First-principles data

We ran DFT-r2SCAN on a phosphorus–nitrogen defect pair (P$_\text{C}$–N$_\text{i}$) in 4H-SiC (4H polytype, charge 0, on the C site with 4 Si at 1.88 to 1.90 Å, atom: Si with 3 C at 1.87 to 2.05 Å, 1 N at 2.06 Å and 1 P at 2.14 Å, 2.1 Å from the defect) and found that its Bader charge of Si (ground state) is 2.68 e and its change in the Bader charge of Si (from the perfect crystal) is -0.06 e. When a surface Si atom (bonded to 3 Si, and to B of the adsorbate; 0.3 Å below the adsorbate-free surface's top heavy atom) beside intact adsorbed BH3 on bare Si(100) in the p(2×2) buckled-dimer reconstruction (adsorbate coverage of 0.85 per nm²) is calculated with r2SCAN on r2SCAN+rVV10 geometries (remark: partly dissociated, with a bond stretched by over 18%), the Bader charge of Si (ground state) is 0.50 e and the Bader charge of Si (with the core hole, counting its charge) is -1.32 e. We ran r2SCAN on r2SCAN+rVV10 geometries on a surface Si atom (bonded to 4 Ni and Si, and to N of the adsorbate; 0.1 Å above the adsorbate-free surface's top heavy atom) beside intact adsorbed SiH(NMe2)3 on bare (010) surface of NiSi (space group Pnma, b < a and b < c) (adsorbate coverage of 0.89 per nm²) (remark: the thin slab distorts; the surface is metastable, as it has a lower form; at best metastable, as a reacted form is lower) and found that its Bader charge of Si (ground state) is 0.80 e and its Bader charge of Si (with the core hole, counting its charge) is 0.08 e. When a surface Si atom (bonded to 4 O; 2.2 Å below the adsorbate-free surface's top heavy atom) beside reacted hexafluorobutadiene (split into C5H3F5 (with CH3 from the slab, with no bond to the surface) and F (on Si)) on CH$_3$-functionalized a-SiO$_2$ with 4.1 Si-CH$_3$ sites per nm² (adsorbate coverage of 0.69 per nm²) is calculated with r2SCAN on r2SCAN+rVV10 geometries (remark: one small patch, and a learned potential made the glass; other products may be lower), the Bader charge of Si (ground state) is 3.22 e and the Bader charge of Si (with the core hole, counting its charge) is 3.48 e. When C on Si's site next to interstitial H in β-Si3N4 [P63/m] (charge +1) is calculated with DFT-r2SCAN, the Bader charge of Si (one atom 3.2 Å from the defect's centre) is 3.07 e, the Bader charge of Si (one atom 3.3 Å from the defect's centre) is 3.08 e and the Bader charge of Si (one atom 3.5 Å from the defect's centre) is 3.08 e. We ran r2SCAN on r2SCAN+rVV10 geometries on a Si atom (bonded to 4 C) of gaseous vinyltrimethylsilane (SiMe3(vinyl)) (isolated gas-phase molecule) and found that its Bader charge of Si (ground state) is 2.80 e and its Bader charge of Si (with the core hole, counting its charge) is 1.89 e. When a surface Si atom (bonded to 3 Co and 3 Si, and to C of the adsorbate; level with the adsorbate-free surface's top heavy atom; one of 2 alike) beside reacted AlMe3 (split into CH3Al (on Co and Si) and 2 × CH3 (on Si)) on clean CoSi$_2$(111) with the surface stacking sequence Si/Co/Si (adsorbate coverage of 0.91 per nm²) is calculated with r2SCAN on r2SCAN+rVV10 geometries (remark: other products may be lower), the Bader charge of Si (ground state) is 1.03 e and the Bader charge of Si (with the core hole, counting its charge) is -0.02 e. When a surface Si atom (bonded to 2 Si and 4 Ti, and to C of the adsorbate; 0.2 Å above the adsorbate-free surface's top heavy atom) beside reacted InMe3 (split into C2H6In (on Si and Ti) and CH3 (on Si)) on bare C54-TiSi2(001) (coverage 0.64 per nm²) is calculated with r2SCAN on r2SCAN+rVV10 geometries (remark: the thin slab distorts; the surface is metastable, as it has a lower form; other products may be lower), the Bader charge of Si (ground state) is 0.21 e and the Bader charge of Si (with the core hole, counting its charge) is -0.53 e. When O on N's site next to interstitial H in Si2N2O [Cmc21] (charge 0, atom: Si with 1 H at 1.46 Å, 1 O at 1.62 Å and 2 N at 1.74 Å, 1.5 Å from the defect) is calculated with DFT-r2SCAN, the Bader charge of Si (ground state) is 3.02 e and the change in the Bader charge of Si (from the perfect crystal) is -0.11 e. We ran r2SCAN on r2SCAN+rVV10 geometries on a surface Si atom (bonded to O and 2 Ge, and to O of the adsorbate; 1.2 Å below the adsorbate-free surface's top heavy atom) beside reacted O3 (split into 3 × O (on Si)) on (100) surface of Si$_{0.5}$Ge$_{0.5}$ with each dimer capped by OH at silicon and H at germanium, the groups alternating sides along the row (adsorbate coverage of 0.82 per nm²) (remark: one random arrangement of the alloy; other products may be lower) and found that its Bader charge of Si (ground state) is 1.88 e and its Bader charge of Si (with the core hole, counting its charge) is 1.40 e. We ran r2SCAN on r2SCAN+rVV10 geometries on a Si atom (bonded to N and 3 C) of intact adsorbed trimethyl(pyrrolidino)silane on bare Ru(0001) (coverage 0.99 per nm²) and found that its Bader charge of Si (ground state) is 2.84 e. When a Si atom (in SiH3; bonded to 3 H, and to 3 Mo of the surface) of the adsorbed product of the step SiH3(NiPr2) → SiH3* + NiPr2* on pristine molybdenum (110) substrate (adsorbate coverage of 0.89 per nm²) is calculated with r2SCAN on r2SCAN+rVV10 geometries (remark: the product may have lower forms), the Bader charge of Si (ground state) is 1.13 e, the Bader charge of Si (with the core hole, counting its charge) is 0.15 e and the adsorbate's gain of Bader electrons with the core hole (which overstates the charge transfer) is 1.10.